LDA predicts that monoclinic F1 N2 Rb2 (No. 12) (+2.4% shear strain between [001] and [010]) has a density of states within about 0.2 eV of the Fermi level of 0.436 states/eV per atom, an energy relative to the unstrained cell of 0.599 meV/atom and a shear stress of 0.419 GPa.
HSE06+D3(BJ) predicts that Pd3SeS5 (R3) has a density of states within about 0.2 eV of the Fermi level of 0.182 states/eV per atom.
HLE17 gives tetragonal Hf1 Rh5 Y4 (No. 123) a density of states within about 0.2 eV of the Fermi level of 0.510 states/eV per atom.
r2SCAN predicts that Ca2Zn5Al2 (P4/mmm) (on the lattice of Ca2Ag5Al2) (remark: doubtful) has a density of states within about 0.2 eV of the Fermi level of 0.378 states/eV per atom.
revTPSS gives monoclinic ordered Sn0.6Ge0.4 (No. 8) a density of states within about 0.2 eV of the Fermi level of 0.429 states/eV per atom.
HISS predicts that MnFe2Al (P4/mmm) (on the lattice of MnFe2Ga) has a density of states within about 0.2 eV of the Fermi level of 0.319 states/eV per atom, a spin polarisation near the Fermi level of -17.71 % and a largest spin moment on one atom of 4.048 μB.
HSE06 gives tetragonal Al2 Fe1 Ni1 (No. 123) a density of states within about 0.2 eV of the Fermi level of 0.217 states/eV per atom and a mean Fermi velocity of 8.078 10⁵ m/s.
BLYP predicts that tetragonal Al1 As3 In2 (No. 139) has a density of states within about 0.2 eV of the Fermi level of 0.520 states/eV per atom.
TASK gives Ru7Co (Fm-3m) (+0.8% biaxial strain in the (001) plane) a density of states within about 0.2 eV of the Fermi level of 1.006 states/eV per atom.
PBEsol gives tetragonal Ag1 Au1 Ba1 Ge2 (No. 119) a density of states within about 0.2 eV of the Fermi level of 0.354 states/eV per atom.
r2SCAN gives orthorhombic Au2 Ga1 Sn2 (No. 36) a density of states within about 0.2 eV of the Fermi level of 0.246 states/eV per atom, a shear modulus (Hill average) of 22.51 GPa, a Young's modulus (Hill average) of 61.10 GPa, a Poisson's ratio (Hill average) of 0.357, a longitudinal speed of sound in a polycrystal of 3.238 km/s and a transverse speed of sound in a polycrystal of 1.526 km/s.
PBEsol gives tetragonal Ca1 Fe4 Ge4 La1 (No. 123) a density of states within about 0.2 eV of the Fermi level of 0.945 states/eV per atom, a spin polarisation near the Fermi level of -45.55 %, a shear modulus (Hill average) of 52.00 GPa, a Young's modulus (Hill average) of 135.3 GPa, an elastic constant C11 of 199.2 GPa and an elastic constant C12 of 63.27 GPa.